Formula	Symmetry	System	Method	Remark	Result
In$_2$Al$_3$N$_5$	R3m	-	GW (G0W0@r²SCAN)	-	calculated bandgap 2.1 eV
Hf$_2$MoIn	P4/mmm	-	optB86b-vdW	-	atomic volume 20 A^3/atom
Hf4CN3	P4/mmm	-	r2SCAN meta-GGA	-	density of states N(E) averaged over approximately E$_F$ ± 0.2 eV 0.260 states/eV per atom
ScAl$_4$As$_5$	I$\bar{4}$	in the GaAl$_4$As$_5$ lattice	DFT (PBEsol)	-	softest optical mode frequency at q = 0 (negative if unstable) 80.02 cm⁻¹; average high-frequency dielectric constant 9.769; long-wavelength index of refraction (isotropic average) 3.126; double refraction (n$_e$ − n$_o$) -0.003
K$_2$PbI$_4$	C2/m	-	r²SCAN+SOC	-	electron effective mass 0.66 m_e
CaYCuSe$_3$	Cmcm	-	r2SCAN meta-GGA	-	reciprocal of the direction-averaged inverse hole effective mass 0.650 m_e
β-GaN	-	+3% biaxial strain parallel to (110)	PET-OMat-S (machine-learned potential)	-	total energy per atom referenced to zero strain 23.72 meV atom⁻¹; mean in-plane stress σ$_∥$ (positive = tensile) 10.32 GPa
BaZn4La	F-43m	-	LAK	-	atomic volume 25 A^3/atom
HfTiN$_2$O	I4mm	-	MACE-MPA-0 (machine-learned potential)	-	Voigt–Reuss–Hill shear modulus 38.47 GPa; polycrystalline Young's modulus (Hill) 105.1 GPa; elastic stiffness c11 166.2 GPa; elastic stiffness c12 134.8 GPa; elastic stiffness c13 92.00 GPa; elastic stiffness c33 203.1 GPa
Ti$_2$AlAg	P4/mmm	-	r²SCAN+D3(BJ)-ATM	-	atomic volume 16 A^3/atom
TiRhP	P-62m	-	MACE-MPA-0 (machine-learned potential)	without LO-TO splitting	highest-frequency Γ mode without LO–TO splitting 324 cm⁻¹
In$_4$TeSe$_2$S	Cm	-3% biaxial strain parallel to (100)	r²SCAN+D3(BJ)	-	atomic volume 29 A^3/atom